Simulation summary

## NaCd3 (Fm-3m)
PBE results
isotropic Poisson ratio (VRH): 0.372

## D022 TaPd3
r2SCAN+rVV10 results
D(E) averaged from about 0.2 eV below to about 0.2 eV above EF: 0.348 states/eV per atom
mean Fermi velocity ⟨vF⟩: 5.495 10⁵ m/s

## spinel ZnGa2O4 (Fd-3m)
PBE0@PBE results
calculated electronic band gap: 5.05 eV

## SrHfMoO6 (F-43m), neutral O vacancy, 36-atom cell
PBE results
remark: doubtful: the moment doesn't fit the electron count, so bands are partly filled on this k-mesh
calculated largest energy gap near the Fermi level: 1.462 eV
calculated HOMO-LUMO gap: 0.000 eV

## hcp Rh(0001) surface, d_slab = 8.8 Å
PBE results
avg. NN distance rNN: 2.682 Å
separation of the film's two opposite outermost atomic planes: 6.518 Å
shortest interatomic distance d_min: 2.682 Å

## Bi2O2Se (I4/mmm)
LDA results
calculated minimum direct band gap: 1.528 eV

## TiCoSi4(0 1 0) surface (Amm2), d_slab = 3.5 Å
LDA results
vacuum work function: 4.78 eV

## chalcopyrite ZnSiAs2, Al substitutional on Si, substitution level 1/8
r2SCAN results
unit-cell parameter a: 5.591 Å
c-axis length: 11.05 Å
⟨d⟩ from the doped site to its 4 NNs: 2.434 Å
ΔV_atom/V_atom: 0.584 %

## InGaAs2 (P3m1), neutral As-on-In antisite defect, 36-atom cell, μi = μi(pure element)
PBE+D4 results
remark: doubtful: it includes the strain energy of another functional's geometry
formation enthalpy: 1.37 eV

## ZrSnS4 (P2/m)
r2SCAN+rVV10 results
unit-cell parameter a: 5.916 Å
unit-cell edge length b: 3.657 Å
c-axis length: 6.419 Å
density: 4.046 g/cc
avg. NN distance rNN: 2.556 Å
cell angle beta (conventional cell): 91.54 °

## VSe2 (P-3m1)
r2SCAN+D3(BJ) results
volume: 19.7 Å^3/atom

## Ge2SiC3(0 1 0) surface (Cm), d_slab = 6.4 Å
SCAN results
remark: doubtful: it includes the strain energy of another functional's geometry
surface energy: 1.26 J/m²

## Mg4SnSiO8 (F-43m), Ga substituting for Mg, 1 in 8
PBE results
ΔE_sub: 3.69 eV

## HfTi2GeO8 (P2/m), neutral O vacancy defect (next to 1 Hf and 2 Ti), 24-atom host supercell
PBE results
average outward displacement of the defect's nearest neighbors: 0.266 Å
maximum displacement of a host atom from its unrelaxed position: 0.349 Å

## Bi2Sb2S3Te3, P substitutional on S (next to 3 Sb) in a sheet, substitution level 1/6
HSE06 results
calculated largest energy gap near the Fermi level: 0.894 eV
calculated HOMO-LUMO gap: 0.000 eV

## Si2GeSn (R3m), (11-20) surface, 6.2 Å film, hydrogen-capped
PBEsol results
calculated electronic band gap: 1.34 eV

## wurtzite GaN(10-10) surface (P63mc), d_slab = 5.5 Å
r2SCAN results
remark: doubtful: it includes the strain energy of another functional's geometry
surface energy: 1.70 J/m²

## SiGe3 (P-6m2)
mBJ results
calculated largest energy gap near the Fermi level: 0.864 eV
calculated HOMO-LUMO gap: 0.864 eV

## RuNi(10-10) surface (R-3m), d_slab = 5.3 Å
PW91 results
calculated electronic band gap: 0.00 eV

## Pb3Si2C(1 0 0) surface (I-4m2), d_slab = 6.2 Å
r2SCAN+rVV10 results
D(E) averaged from about 0.2 eV below to about 0.2 eV above EF: 0.270 states/eV per atom

## W5Mo (Cmmm)
PBEsol results
calculated electronic band gap: 0.00 eV

## AgCuZn3(11-20) surface (P3m1), d_slab = 6.4 Å
PET-OMAD-S (machine-learned potential) results
surface energy: 1.05 J/m²

## GeSSe (P3m1), ultrathin sheet, 4 layers thick
SCAN results
remark: doubtful: the smearing may have much effect on the result
ionization energy: 5.62 eV

## RuCuAl4 (R-3m), neutral Cu-on-Ru antisite defect, 24-atom cell, μi = μi(pure element)
PBE results
formation enthalpy: 0.44 eV